According to DFT (PBEsol), the (110) surface plane of Sc$_3$RuPt$_2$ (space group P4/mmm, tetragonal) (7.0 Å slab) has a surface energy of 1.74 J/m².

At the r²SCAN+D4+SOC level, the (11$\bar{2}$0) surface plane of zinc selenide (space group R3m, rhombohedral) (8.0 Å slab) (remark: doubtful: it includes the strain energy of another functional's geometry) shows a surface energy of 0.48 J/m². In experiments on ZnSe (F-43m), the surface energy is 0.6 J/m² ((110) face, fracture energy, fracture experiments).

According to optB86b-vdW, the (010) surface plane of Y$_6$CSe$_3$S$_2$ (space group C2/m, monoclinic) (17.4 Å slab) (remark: doubtful: it includes the strain energy of another functional's geometry) has a surface energy of 1.14 J/m².

At the HSE06 hybrid DFT level, the (110) surface of PtAg5 (space group P4/mmm) (8.0 Å film) (remark: doubtful: it includes the strain energy of another functional's geometry) shows a surface energy of 0.98 J/m².

At the r2SCAN meta-GGA level, the (110) surface of Y5Cu4Al (space group P4/mmm) (9.7 Å film) shows a surface energy of 1.17 J/m².

At the revTPSS level, the (11$\bar{2}$0) surface plane of In$_2$Al$_3$P$_5$ (space group R3m, rhombohedral) (8.0 Å slab) (remark: doubtful: it includes the strain energy of another functional's geometry) shows a surface energy of 0.70 J/m².

At the optB88-vdW level, the (110) surface plane of VPd$_2$Au$_2$ (space group I4/mmm, tetragonal) (3.9 Å slab) (remark: doubtful: it includes the strain energy of another functional's geometry) shows a surface energy of 1.65 J/m².

At the HSE06 hybrid DFT level, the (110) surface of PtGaAl4 (space group I41/amd) (8.4 Å film) (remark: doubtful: it includes the strain energy of another functional's geometry) shows a surface energy of 1.34 J/m².

According to DFT (PBEsol), the (110) surface plane of Sr$_2$Ca$_2$In$_2$N (space group I4$_1$/amd, tetragonal) (5.5 Å slab) has a surface energy of 0.85 J/m².

According to MEAM (force field), the (110) surface plane of Pd$_7$Al$_3$ (space group C2/m, monoclinic) (11.6 Å slab) has a surface energy of 1.65 J/m².

At the r2SCAN meta-GGA level, the (110) surface plane of Fr$_2$ScAgCl$_6$ (space group Fm$\bar{3}$m, cubic) (14.7 Å slab) shows a surface energy of 0.23 J/m².

According to PET-OMat-S (machine-learned potential), the (001) surface of FeGeO3 clinopyroxene (space group C2/c) (5.0 Å film) has a surface energy of 0.78 J/m².

At the r²SCAN+rVV10 level, the (100) surface plane of LaNiCuSi$_2$ (space group P4/nmm, tetragonal) (6.1 Å slab) shows a surface energy of 1.74 J/m².

According to DFT (PBEsol), the (110) surface plane of NbMoPt$_4$ (space group Pmmm, orthorhombic) (4.5 Å slab) has a surface energy of 2.11 J/m².

At the r2SCAN meta-GGA level, the (100) surface plane of CsGaH$_4$ (space group Pnma, orthorhombic) (14.8 Å slab) (remark: doubtful: the cells may differ in a second way, such as a distortion that only some of them made, so their differences needn't come from the stated change) shows a surface energy of 0.16 J/m².

According to HSE06 hybrid DFT, the (010) surface plane of Mg$_8$Ag$_2$In (space group Imm2, orthorhombic) (21.3 Å slab) (remark: doubtful: it includes the strain energy of another functional's geometry) has a surface energy of 0.73 J/m².

At the EAM (force field) level, the (10$\bar{1}$0) surface plane of TiPd$_7$Cu$_4$ (space group P$\bar{3}$m1, trigonal) (3.7 Å slab) shows a surface energy of 1.79 J/m².

According to DFT-LDA, the (100) surface plane of PdAuSn$_6$Sb$_2$ (space group C2, monoclinic) (11.6 Å slab) (remark: doubtful: it includes the strain energy of another functional's geometry) has a surface energy of 0.47 J/m².

According to PET-OMat-S (machine-learned potential), the (100) surface plane of SrZn$_2$Ge$_2$ (space group P4/nmm, tetragonal) (6.5 Å slab) has a surface energy of 0.63 J/m².

At the HISS+SOC level, the (010) surface of Ga5PAs3Sb (space group Cm) (4.0 Å film) (remark: doubtful: it includes the strain energy of another functional's geometry) shows a surface energy of 0.56 J/m².

According to r2SCAN meta-GGA, the (110) surface plane of La$_4$Pd$_2$Sn$_5$ (space group C2/m, monoclinic) (4.3 Å slab) has a surface energy of 1.04 J/m².

At the vdW-DF-cx level, the (110) surface plane of Mg$_2$ZnS$_2$Se (space group Cmc2$_1$, orthorhombic) (6.0 Å slab) (remark: doubtful: it includes the strain energy of another functional's geometry) shows a surface energy of 0.64 J/m².

At the PET-OMat-S (machine-learned potential) level, the (11$\bar{2}$0) surface plane of CdHgTe$_2$ (space group P3m1, trigonal) (9.2 Å slab) shows a surface energy of 0.11 J/m².

At the TM level, the (001) surface plane of TiTa$_5$W$_6$ (space group Immm, orthorhombic) (20.3 Å slab) (remark: doubtful: it includes the strain energy of another functional's geometry) shows a surface energy of 3.34 J/m².

According to SevenNet-0 (machine-learned potential), the (11$\bar{2}$0) surface plane of Cd$_2$Hg$_3$S$_2$Te$_3$ (space group R3m, rhombohedral) (8.8 Å slab) has a surface energy of 0.08 J/m².

At the vdW-DF3-opt2 level, the (001) surface of YScIr (space group Pnma) (8.6 Å film) (remark: doubtful: it includes the strain energy of another functional's geometry) shows a surface energy of 1.27 J/m².

At the r2SCAN meta-GGA level, the (110) surface plane of Cu$_5$Al$_4$ (space group I4/mmm, tetragonal) (22.2 Å slab) shows a surface energy of 1.49 J/m².

At the BEEF-vdW level, the (110) surface plane of rock-salt scandium monoselenide (21.0 Å slab) (remark: doubtful: it includes the strain energy of another functional's geometry) shows a surface energy of 0.79 J/m².

According to HSE06 hybrid DFT, the (001) surface plane of LiUN$_2$ (space group I4$_1$/amd, tetragonal) (16.5 Å slab) (remark: doubtful: it includes the strain energy of another functional's geometry) has a surface energy of 0.78 J/m².

At the vdW-DF3-opt1 level, the (010) surface plane of TaW$_2$Mo (space group Immm, orthorhombic) (6.7 Å slab) (remark: doubtful: it includes the strain energy of another functional's geometry) shows a surface energy of 3.47 J/m².

According to PET-OMat-S (machine-learned potential), the (001) surface plane of Ti$_2$Ga (space group Cmcm, orthorhombic) (11.3 Å slab) has a surface energy of 1.65 J/m².

According to vdW-DF3-opt1, the (10-10) surface of AgF (space group P63/mmc) (13.2 Å film) (remark: doubtful: it includes the strain energy of another functional's geometry) has a surface energy of 0.52 J/m².